First-principles data

Q: What does PET-OMat-S (machine-learned potential) give for Pb3SeTe2 [P-6m2] (at the lattice parameters of Ca3SeTe2)?
A: The bulk elastic modulus is 56 GPa.

Task: estimate the DFT-LDA result for hexagonal Li3Sb [P63/mmc].
Answer: bulk elastic modulus 33 GPa

Q: What does PET-OMat-S (machine-learned potential) give for Th2BiN2 [I4/mmm]?
A: The bulk elastic modulus is 67 GPa.

Q: What does GGA-PBEsol give for AlNbO4 [P21]?
A: The bulk elastic modulus is 225 GPa.

Task: estimate the MACE-MPA-0 (machine-learned potential) result for In2GaAs2Sb [P-3m1].
Answer: bulk elastic modulus 57 GPa

Q: What does MACE-MPA-0 (machine-learned potential) give for Mg4MnO5 [R-3m]?
A: The bulk elastic modulus is 147 GPa.

Task: estimate the PET-OMat-S (machine-learned potential) result for HfNbTi2O8 [Cmm2].
Answer: bulk elastic modulus 203 GPa

Q: What does SevenNet-l3i5 (machine-learned potential) give for GeSi5C5Sn [P3m1]?
A: The bulk elastic modulus is 163 GPa.

Task: estimate the SevenNet-0 (machine-learned potential) result for CoCuAl2 [P4/mmm] (remark: doubtful: it relaxed to a cell whose proportions differ from the given one's by over 8%).
Answer: bulk elastic modulus 152 GPa

Q: What does revPBE+D3(BJ) give for L12 AuAg3 [Pm-3m]?
A: The bulk elastic modulus is 137 GPa.

Q: What does GGA-PBE give for HfNbC2 [P4/mmm]?
A: The bulk elastic modulus is 267 GPa.

Task: estimate the GGA-PBEsol result for Ni7Au [Fm-3m].
Answer: bulk elastic modulus 220 GPa

Q: What does MACE-MPA-0 (machine-learned potential) give for LuYAl2O6 [P4/mmm]?
A: The bulk elastic modulus is 197 GPa.

Task: estimate the SevenNet-0 (machine-learned potential) result for RuCo2TiSi4 [R-3m].
Answer: bulk elastic modulus 180 GPa

Task: estimate the GGA-PBE result for GaAl2Sb3 [I-4m2].
Answer: bulk elastic modulus 47 GPa

Q: What does PET-OMat-S (machine-learned potential) give for ordered Zr1.5Hf1.5N4 [R-3m]?
A: The bulk elastic modulus is 200 GPa.

Q: What does PBE+D3(BJ) give for GaInAsSb [R3m]?
A: The bulk elastic modulus is 48 GPa.

Q: What does AM05 give for PbGe [F-43m] (at the lattice parameters of SnGe)?
A: The bulk elastic modulus is 64 GPa.

Q: What does PET-OMat-S (machine-learned potential) give for Cd2CrO4 [I4/mmm]?
A: The bulk elastic modulus is 150 GPa.

Task: estimate the Tersoff (force field) result for ordered Ge0.3Si0.7 [Cm].
Answer: bulk elastic modulus 91 GPa

Q: What does GGA-PBEsol give for NbAg [Cmmm]?
A: The bulk elastic modulus is 157 GPa.

Task: estimate the PET-OMat-S+D3(BJ) (machine-learned potential) result for InGa5P6 [Cm].
Answer: bulk elastic modulus 78 GPa

Task: estimate the GGA-PBEsol result for PdSi [P213].
Answer: bulk elastic modulus 173 GPa

Task: estimate the MACE-MPA-0 (machine-learned potential) result for CdTiO2S [P4/mmm].
Answer: bulk elastic modulus 117 GPa